First-principles data

formula; symmetry; system; theory; formation energy [eV per atom]
PtI8; C2/m; -; r2SCAN+D4; -0.06
stannite Cu2HgSnSe4; I-42m; -; r2SCAN+rVV10; -0.32
CdInAlTe4; I-4; -; HSE06; -0.55
Pa2O; I41/amd; -; r2SCAN; -1.70
Pt5CdAs; P4/mmm; -; r2SCAN; -0.30
Ta3Ni4IrPt2; C2/m; -; r2SCAN; -0.52
C15 SrPd2; -; -; r2SCAN; -0.66
MnO(OH)2; P1; -; r2SCAN+U; -1.44
T′-Sm2CuO4; -; -; r2SCAN; -2.90
VCrGeC; P63mc; treated as non-magnetic; r2SCAN; -0.23
Y2BrCl5; Amm2; -; r2SCAN+rVV10; -2.50
RbKTe2; P-62m; -; r2SCAN+rVV10; -1.00